Simulation summary

Ti2NbRu6Al3 (C2/m), neutral Ti on the Ru site (next to 4 Al, 1 Nb and 3 Ti), 24-atom cell by optB88-vdW → average DOS within approximately ±0.4 eV of the Fermi level 0.512 states/eV per atom